Calculated properties

We ran r2SCAN on HSE06 geometries on Si on Al's site next to a vacancy of Al in wurtzite AlN (space group P63mc) (charge 0, spin 1, about C1 symmetry, nucleus: N with 3 Al at 1.86 to 1.89 Å, 3.51 Å from the atom with the most spin) (remark: in a test radical the isotropic part was over 25% off the all-electron value) and found that its isotropic ¹⁴N hyperfine coupling a is 25.0 MHz and its axial ¹⁴N hyperfine coupling b (A∥ = a + 2b) is 17.4 MHz. When B on Si's site next to C on N's site in Si2N2O (space group Cmc21) (charge -1, spin 1/2, about C1 symmetry, nucleus: N with 3 Si at 1.72 to 1.73 Å, 2.83 Å from the atom with the most spin) is calculated with PBEsol on HSE06 geometries, the isotropic ¹⁴N hyperfine coupling a is 7.54 MHz, the axial ¹⁴N hyperfine coupling b (A∥ = a + 2b) is 1.64 MHz, the quadrupole coupling eQVzz/h of ¹⁴N is -1.90 MHz and the net spin on the atom (in its Voronoi cell) is 0.033 electrons.